| compound | space group | system | theory | remark | result |
|---|---|---|---|---|---|
| PtN2O2 | R-3m | at 3 GPa | rev-vdW-DF2 | - | cell volume per atom 12.7 Å³ per atom |
| Ca2LaAgF8 | No. 139 | - | DFT-r2SCAN | doubtful | harmonic mean of the directional hole effective masses 7.567 m_0 |
| ScPtNiIn | No. 119 | - | optPBE-vdW | - | theoretical E_g 0.00 eV |
| TaNbC | P-1 | - | DFT-PBEsol | - | cell parameter a 3.102 Å; unit cell dimension b 5.377 Å; cell parameter along the c axis 5.829 Å; crystal density 11.54 g/cm^3; average distance from each atom to its closest neighbor 2.176 Å; average distance from Nb to its 3 nearest neighbors 2.184 Å |